Simulation summary

crystal, symmetry, functional, remark, energy of mixing from CdHg3Se4 and CdHg3S4 in the P-43m structure [meV/atom]
CdHg3Se3S, "R3m, no. 160", hybrid DFT (HSE06), doubtful: it includes the strain energy of another functional's geometry, 4.069